According to PET-OMat-S (machine-learned potential), NbTa2C3 (space group C2/c, monoclinic) has a formation enthalpy of -0.60 eV/atom.
At the PET-MAD-S 1.6 (machine-learned potential) level, AgWK2Cl6 (space group Fm-3m, cubic) shows a min. optical phonon freq. at Γ (imag. as negative) of -62.66 cm-1.
According to PBE+D3(BJ), Mo2S3Se (space group Imm2) (+1.5% biaxial strain in the (001) plane) has a unit-cell parameter a of 3.227 Å, a lattice parameter b of 24.90 Å, a c lattice constant of 5.480 Å, a density of 5.535 g/cm³, a mean NN distance of 2.418 Å and a min. S–1NN distance of 2.387 Å.
According to DFT-PBE, Sn2Rb2H5Br (space group P4/mmm, tetragonal) (1 GPa) has a volume of 21.4 Å³ per atom.
At the DFT-PBE level, Mo2Ti2ZrN5 (space group C2/m, monoclinic) (-3% equibiaxial strain in (001)) shows a unit-cell parameter a of 9.517 Å, a lattice parameter b of 4.190 Å, a c lattice constant of 6.838 Å, a density of 7.424 g/cm³, a mean NN distance of 2.072 Å and a min. Mo–1NN distance of 2.072 Å.
At the PBE+U level, Mn2Ag2TeO6 (space group C2/m, monoclinic) shows a formation enthalpy of -1.43 eV/atom.
At the MACE-MPA-0 (machine-learned potential) level, Zn5MgO6 (space group Cm, monoclinic) shows a bulk modulus K of 129 GPa.
According to DFT-PBEsol, zirconia (space group P42/nmc, tetragonal) (ε = +3% along [110], all other strain components zero) has a min. optical phonon freq. at Γ (imag. as negative) of 62.61 cm-1, an average high-frequency dielectric constant of 5.610 and a polarization-averaged long-wavelength refractive index of 2.369. Experiment gives ZrO2 (tetragonal, P42/nmc) a refractive index of 2.05 (film, visible region, approximate). Experiment gives unstrained ZrO2 (tetragonal, P42/nmc) an electronic permittivity of 4.9 (orientation average).